Compound  Case  Method  Remark  Result
the aqueous cleavage of the Ge-Ge bond of GeH(GeH3)(OH)-GeH3 (a cluster model of germanium) by water (helped by H3PO4)  3 further explicit waters, etchant at 1 mol/L, direct path with no adduct  ωB97M-V/SMD//B3LYP-D4  this method missed its lab check  ΔG(separated reactants → reactant complex) at 25 °C 23.5 kJ/mol; first-step activation free energy measured from the separated reactants (Ge–O formation with Ge–Ge scission and H transfer, 25 °C) 149.3 kJ/mol; free energy at 25 °C of the bond-cleaved intermediate with a new group on the centre, relative to the isolated reactants 144.0 kJ/mol; Gibbs energy ΔG of the post-reactive complex relative to the reactants at infinite separation (25 °C) 14.2 kJ/mol
breaking of the Zr-O bond in a cluster model of ZrO2, Zr(OH)F2-OZr(OH)3, on reaction with H3PO4 in the aqueous phase  3 additional explicit H₂O, etchant at 1 mol L⁻¹, path starting with binding of the new group at the metal center  PBE0-D3(BJ)/SMD//B3LYP-D4  this method missed its lab check; includes the metal's uptake of water; the metal may hold too few waters; forms with a further bridge, which can be much lower, were left out  ΔG(separated reactants → reactant complex) at 25 °C -89.5 kJ/mol; free energy of the Zr–O bond-forming transition state TS1 relative to the isolated reactants at 25 °C -79.9 kJ/mol; ΔG of the first intermediate (bond unbroken, new non-aqua ligand on the metal) vs. separated reactants at 25 °C -123.0 kJ/mol; G_rel of the 2nd TS (H transfer, 25 °C, reference: reactants at infinite separation) -98.6 kJ/mol; second-intermediate free energy referenced to the free reactants (bond not yet broken, entering group other than water bonded to the metal, 25 °C) -111.9 kJ/mol; Gibbs free energy of TS3 (Zr-O bond formation) relative to the separated reactants at 25 °C -86.6 kJ/mol
aqueous SiF3-OSi(OH)3 + HF2⁻ reaction (Si–O cleavage, SiO2 cluster model)  no additional explicit waters, 1 M etchant, associative pathway  PBE0-D3(BJ)/SMD//B3LYP-D4  this method missed its lab check; with so few waters the separated reactants lie too high, so the etchant seems too reactive  ΔG(separated reactants → reactant complex) at 25 °C -10.6 kJ/mol; ΔG_TS1 referenced to the separate reactants (Si–F bond making and H transfer, T = 25 °C) 5.5 kJ/mol; Gibbs energy change from the separated reactants to the first intermediate (adduct) at 25 °C -26.4 kJ/mol; Gibbs free energy of TS2 (Si–F bond formation with H transfer) relative to the separated reactants at 25 °C 34.0 kJ/mol; free energy of intermediate 2 (an adduct) with respect to the isolated reactants at 25 °C -33.7 kJ/mol; G_rel of the 3rd TS (Si-O bond-breaking step, T = 25 °C, zero at isolated reactants) -29.9 kJ/mol
the aqueous cleavage of the Si-N bond of SiF3-NHCH3 (a cluster model of SiCN) by water  3 further explicit waters, in pure water, associative path  ωB97M-V/SMD//B3LYP-D4  this method missed its lab check  ΔG(separated reactants → reactant complex) at 25 °C 24.3 kJ/mol; Gibbs energy change from the separated reactants to the first intermediate (adduct) at 25 °C 9.9 kJ/mol; free energy of intermediate 2 (an adduct) with respect to the isolated reactants at 25 °C 17.1 kJ/mol; Gibbs free energy of the third intermediate (adduct) relative to the separated reactants at 25 °C -55.7 kJ/mol; ΔG(isolated reactants → Si–N cleavage TS4) at 25 °C -8.6 kJ/mol; Gibbs energy ΔG of the post-reactive complex relative to the reactants at infinite separation (25 °C) -94.2 kJ/mol